With PBE, we obtain for RhPt2Te6 in C2/m an average Rh-site bond length (6 nearest neighbors) of 2.673 Å.